First-principles data

According to r²SCAN, CuTmO2 [P2/c, monoclinic] (remark: no self-trapped carrier was found) has a hole self-trapping energy of 0.00 eV.
At the r²SCAN level, X2-scandium monosilicate [C2/c, monoclinic] shows a hole self-trapping energy of 0.93 eV and a depth of the self-trapped hole's level of 2.34 eV.
According to r²SCAN, Ti8LaCa6LiO24 [Pm, monoclinic] has a hole self-trapping energy of 0.49 eV and a depth of the self-trapped hole's level of 1.43 eV.
According to r²SCAN, Ca3SrO4 [Pm-3m, cubic] has a hole self-trapping energy of 0.41 eV and a depth of the self-trapped hole's level of 1.14 eV.
At the r2SCAN+rVV10 level, MgNa2Cl4 [Pbam, orthorhombic] shows a hole self-trapping energy of 0.90 eV and a depth of the self-trapped hole's level of 2.77 eV.
According to r²SCAN, Ca4SrO5 [C2/m, monoclinic] has a hole self-trapping energy of 0.26 eV and a depth of the self-trapped hole's level of 1.01 eV.
At the r2SCAN+rVV10 level, RbSbO3 [P6322, hexagonal] shows a hole self-trapping energy of 1.12 eV and a depth of the self-trapped hole's level of 2.78 eV.
According to r2SCAN+rVV10, SiAs2O5 [Cmc21] has a hole self-trapping energy of 0.22 eV and a depth of the self-trapped hole's level of 1.10 eV.
According to r²SCAN, SrCa2O3 [C2/m] has a hole self-trapping energy of 0.31 eV and a depth of the self-trapped hole's level of 1.29 eV.
According to r²SCAN, TaZn2N3 [Cmc21, orthorhombic] (remark: no self-trapped carrier was found) has a hole self-trapping energy of 0.00 eV.
At the r²SCAN level, K2ZnGeO4 [Pca21] shows a hole self-trapping energy of 0.62 eV and a depth of the self-trapped hole's level of 1.42 eV.
According to r²SCAN, Dy2O4 [C2/m, monoclinic] has a hole self-trapping energy of 0.81 eV and a depth of the self-trapped hole's level of 2.11 eV.